Calculated properties

When a surface Si atom (bonded to Si and 2 Ge, and to Si of the adsorbate; 0.1 Å below the adsorbate-free surface's top heavy atom) beside the adsorbed product of the step Si-H* + SiCl4 → Si-SiCl3* + HCl on (2×1)-reconstructed Si0.5Ge0.5(100) with each dimer atom capped by a single H (θ = 0.82 nm⁻²) is calculated with PBEsol ΔSCF on r²SCAN+rVV10 geometries (remark: its lab check passed, but had no case like this; one random arrangement of the alloy; the product may have lower forms), the Si 2p3/2 binding energy (referenced to the vacuum level of the adsorbate-free surface, calibrated to one measured line) is 104.20 eV and the ΔBE(Si 2p3/2) vs. the substrate peak is 0.12 eV.
When a surface Si atom (bonded to H and 3 N; 0.2 Å below the adsorbate-free surface's top heavy atom) beside reacted H2 (split into H (on N) and H (on Si)) on pristine (0001) facet of β-phase Si3N4 (θ = 0.67 nm⁻²) is calculated with HSE06 ΔSCF on r²SCAN+rVV10 geometries (remark: its lab check passed, but had no case like this; the surface is metastable, as it has a lower form; other products may be lower), the Si 2p3/2 binding energy (referenced to the vacuum level of the adsorbate-free surface, calibrated to one measured line) is 106.07 eV and the ΔBE(Si 2p3/2) vs. the substrate peak is -0.74 eV.
When a surface Si atom (bonded to 3 Si, and to O of the adsorbate; 1.5 Å below the adsorbate-free surface's top heavy atom) beside reacted Si(OEt)4 (split into C6H15FO3Si (with F from the slab, with no bond to the surface) and C2H5O (on Si)) on Si(100)-(2×1), with one F on each dimer atom (coverage 0.85 per nm²) is calculated with r²SCAN ΔSCF on r²SCAN+rVV10 geometries (remark: its lab check passed, but had no case like this; other products may be lower), the Si 2p3/2 binding energy (referenced to the vacuum level of the adsorbate-free surface, calibrated to one measured line) is 106.18 eV, the ΔBE(Si 2p3/2) vs. the substrate peak is 0.64 eV, the initial-state part of BE(Si 2p3/2) − BE(substrate Si 2p3/2) is 0.24 eV and the relaxation contribution to the Si 2p3/2 chemical shift with respect to the substrate peak is 0.40 eV.